| formula | space group | system | method | remark | result |
|---|---|---|---|---|---|
| 6-atom Mn nucleus on a Ru(0001) substrate | - | most stable cluster geometry obtained, surface reaction not included | DFT-PBEsol | the same calculation in r2SCAN+rVV10 missed its lab check; a larger cell may hold a lower, longer shape | binding energy per atom against isolated adatoms (positive if bound) 0.24 eV; energy to detach one atom as an isolated adatom 0.40 eV; binding energy per atom against free atoms (positive if bound) 4.23 eV; energy to split into adsorbed clusters of 4 and 2 atoms 0.68 eV; energy to split into adsorbed clusters of 3 and 3 atoms 0.56 eV |
| amorphous In-Ga-Zn oxide (In:Ga:Zn = 2:1:1) | - | O atom (bonded to 3 In; 2.78 Å from the defect) at an O vacancy (charge 0; the missing O was bonded to 3 In and 1 Zn; nearest metals Zn at 1.7 Å, In at 2.1 Å, In at 2.1 Å, In at 2.6 Å and In at 3.5 Å) | DFT-r2SCAN | not checked against measurements; a learned potential made the glass; with the core hole its sign may differ | initial-state O 1s binding-energy shift (relative to its element's mean in the defect-free film) -0.50 eV; initial-state O 1s binding-energy shift (relative to the same atom without the defect) 0.08 eV |
| amorphous ternary oxide containing gallium and zinc in a mole ratio of 5 to 1 | - | O atom (bonded to 4 Ga; 3.13 Å from the defect) at interstitial H (charge +1; as a hydroxyl; nearest metals Ga at 2.5 Å, Zn at 2.6 Å, Ga at 2.8 Å, Ga at 3.4 Å and Zn at 3.5 Å) | LAK on r²SCAN geometries | such values missed their lab check; a learned potential made the glass; includes a lasting rearrangement of the glass | quadrupole coupling C_Q of ¹⁷O -1.22 MHz |
| SiCl2* → SiCl* + Cl* on the Ni/Si-terminated NiSi(010) surface (lattice parameters b < a < c) | - | - | rev-vdW-DF2 | this method missed its lab check; the surface itself rearranges | activation barrier from the adsorbed reactant 0.41 eV; energy of the transition state relative to the gas-phase reactant -2.24 eV |
| surface decomposition of SiIN(CH3)2* to SiN(CH3)2* + I* on the Si termination of tetragonal-phase MoSi2(112) | - | - | optB88-vdW//rev-vdW-DF2 | the same calculation in rev-vdW-DF2 missed its lab check | activation barrier from the adsorbed reactant 0.15 eV |
| ZrO2:Sr (Pca2₁, 6.25% cation-site substitution, 3.12% of O sites vacant for charge balance) | - | film orientation (001), biaxial strain -2%, alloy model: one Zr30Sr2O62 SQS, domain state: single, tensor axes: 1 = long axis, 3 = P direction from the fluorite reference | DFT-PBEsol | not checked against measurements | piezoelectric constant e31 -0.46 C/m²; piezoelectric constant e32 -2.17 C/m²; piezoelectric constant e15 -0.05 C/m²; piezoelectric constant e24 0.69 C/m² |
| H-covered Ge(110) | - | reaction H* + H* → H2(g) (recombinative desorption) at two top atoms that surface each other across a trough (Ge-H and Ge-H), slab model with a 1.36 nm² lateral cell | r²SCAN+rVV10 | this method missed its lab check on barriers | activation barrier 1.73 eV; reverse barrier (from the adsorbed products) 0.10 eV |
| gaseous WO2 | - | name: tungsten dioxide | B2GP-PLYP-D3(BJ)//ωB97X-D3(BJ) | not checked against measurements | vertical ionization energy 8.66 eV; adiabatic ionization energy 8.59 eV; vertical electron affinity 1.84 eV |
| bis(N,N'-diisopropylacetamidinato)cobalt adsorbed on hydroxylated α-Al2O3(0001), with 15.3 bridging OH per nm² | - | coverage 0.73 × 10¹⁴ cm⁻², molecular state | HSE06-D3//r²SCAN+rVV10 | not checked against measurements | adsorption energy (negative if bound) -1.35 eV |
| TaN | P-6m2, No. 187 | WC-type structure, in hydrostatic tension | DFT-r2SCAN | - | lowest phonon frequency (over a small supercell's wavevectors without the translations, negative if imaginary, at 8% mean linear strain) 2.05 THz; lowest phonon frequency (over a small supercell's wavevectors without the translations, negative if imaginary, at 10% mean linear strain) 0.94 THz |
| BaTiO3 | P4mm, No. 99 | tetragonal perovskite structure, in tension along [110], other stresses relaxed | DFT-PBEsol | in r2SCAN the structure is unstable, or nearly so, even before it's strained | true tensile stress (at 45% tensile strain) 49.8 GPa; true tensile stress (at 47.5% tensile strain) 49.6 GPa; true tensile stress (at 50% tensile strain) 48.9 GPa; true tensile stress (at 52.5% tensile strain) 48.2 GPa |
| SiC | P63mc, No. 186 | shear displacement by [0001] across the (10-10) plane, slip between atomic layers separated by 1.78 Å | DFT-r2SCAN | - | slip vector length 5.048 Å |
| EI fragmentation Si2H3 + e⁻ → [SiH]⁺ + SiH2 + 2e⁻ (gas phase) | - | parent molecule: disilenyl radical | ωB97M-V//ωB97X-D3(BJ) | not checked against measurements | thermochemical threshold energy at 0 K 10.07 eV |
| ring scission of cyclo[CCCCHCHCH]* giving the open chain CCHCHCHCC* on Al-terminated Al3Ti(110) | - | - | harmonic transition-state theory on optB88-vdW//rev-vdW-DF2 | the same calculation in rev-vdW-DF2 missed its lab check on barriers; the saddle has no imaginary mode on a rigid slab | log10 of the forward rate constant in s⁻¹ (200 °C) 1.9; log10 of the forward rate constant in s⁻¹ (300 °C) 3.8; log10 of the forward rate constant in s⁻¹ (400 °C) 5.2; log10 of the backward rate constant in s⁻¹ (300 °C) 8.0 |
| Sr2Bi3 | Pnna, No. 52 | crystal structure from r²SCAN, lattice constants ordered c < b < a | LAK + Boltzmann transport with a constant mean free path | the same calculation in r2SCAN missed its lab check; without dispersion, so weakly bound layers or chains may lie too far apart; so anisotropic that a polycrystal's value can lie far from the mean | ordinary weak-field Hall coefficient at 295 K (negative if electron-like) (field along a) 1.66 ×10⁻¹⁰ m³/C; ordinary weak-field Hall coefficient at 295 K (negative if electron-like) (field along b) -11.5 ×10⁻¹⁰ m³/C; ordinary weak-field Hall coefficient at 295 K (negative if electron-like) (field along c) -10.2 ×10⁻¹⁰ m³/C; ordinary weak-field Hall coefficient at 295 K (negative if electron-like) (averaged over directions) -6.71 ×10⁻¹⁰ m³/C |
| rock-salt MgO | - | Ga(Mg), charge state +1, free-carrier scattering neglected | HSE06 (partly with r²SCAN force constants) + T-matrix and Boltzmann transport | the same calculation in r2SCAN missed its lab check on dopants that give free carriers; the defect's scattering is probably a little low | lattice thermal conductivity at 300 K (1e17 defects/cm³) 54.8 W/(m K); lattice thermal conductivity at 300 K (1e18 defects/cm³) 54.7 W/(m K); lattice thermal conductivity at 300 K (1e19 defects/cm³) 53.4 W/(m K); lattice thermal conductivity at 300 K (1e20 defects/cm³) 45.0 W/(m K); lattice thermal conductivity at 300 K (1e21 defects/cm³) 25.3 W/(m K) |
| HfO2:Mg (Pca2₁, 6.25% cation-site substitution, 3.12% of O sites vacant for charge balance) | - | σ = 0, Hf30Mg2O62 SQS (one configuration), lowest path found for P reversal of 32 f.u., no constraint on the path | HSE06 on r²SCAN+rVV10 geometries | - | theoretical band gap (at the transition state) 5.95 eV |
| N at the coincidence interface of Rh(111) with cubic (3C) SiC(111) terminated by Si | - | one solute atom per 0.75 nm², with SiC strained 0.7% and 0.7% to fit a 4:3 surface-cell match at 30° rotation | DFT-PBEsol | the same calculation in r2SCAN missed its lab check; an idealized interface, with no sites tried inside the SiC; the conductor would break within itself first | Rice-Wang change in the work of separation per solute atom (negative if embrittling) (solute on the Rh fracture surface) -1.38 eV |
| Ta3P | P42/nbc, No. 133 | - | rev-vdW-DF2 | - | shortest P-Ta distance 2.572 Å; shortest Ta-Ta distance 2.665 Å |
| V_O near the a-Al2O3/bixbyite-In2O3(001) interface | - | z = 5.2 Å into amorphous Al2O3, with z = 0 at interface 1 | TASK | one site in one model; shallow levels aren't counted; the defect moves or rebonds away from this site; a nearby site is lower; a lower state of another sort isn't counted; a lower structure may be missing | stable charge with the Fermi level at the VBM of bixbyite In2O3 2 e; stable charge with the Fermi level at the CBM of bixbyite In2O3 1 e |
| Si dangling bond (back-bonded to two Ge and one Si) near the HfO2/SiO2/Si0.75Ge0.25(001) interface with Si0.75Ge0.25 strained to Si | - | 0.6 Å into the Si0.75Ge0.25 from interface 4, the lower (001) face of Si0.75Ge0.25 against SiO2, total charge 0, reaction: Si• + H2O → Si-OH + H | HISS | one path at one site in one model; the released atom ends up bonded, not free; may include a change elsewhere in the stack; not checked against measurements | forward barrier 1.34 eV; reverse barrier 1.49 eV; reaction energy (final less initial state) -0.15 eV |
| amorphous In-Ga-Zn-O (In:Ga:Zn = 2:1:3) | - | O atom (bonded to 2 In and 1 Ga; 2.50 Å from the defect) at an O vacancy (charge 0; the missing O was bonded to 1 In, 1 Ga and 2 Zn; nearest metals Ga at 1.7 Å, In at 1.9 Å, Zn at 2.0 Å, Zn at 2.6 Å and Ga at 2.8 Å) | HSE06 on r²SCAN geometries | such values missed their lab check; a learned potential made the glass; it may ionize in a larger cell | quadrupole coupling C_Q of ¹⁷O -6.08 MHz |
| α-quartz SiO2 | P3221, No. 154 | nearest-neighbor N(O)–Mg(Si) pair, charge 0, spin 1/2, about C1 symmetry, nucleus: Si with 3 O at 1.59 to 1.62 Å and 1 N at 1.79 Å, 1.79 Å from the atom with the most spin | r²SCAN on HSE06 geometries | - | net spin on the atom (in its Voronoi cell) 0.009 electrons |
| otherwise H-saturated Si(001)(2×1) | - | reaction GeH2(g) → GeH2* (addition to dangling bonds; the Ge atom bridges the two sites) at the two atoms of one dimer (bare Si and bare Si), slab model with a 2.36 nm² lateral cell | r²SCAN+rVV10 | - | zero-point correction to the reaction energy (from the separated reactants to the product) 0.14 eV |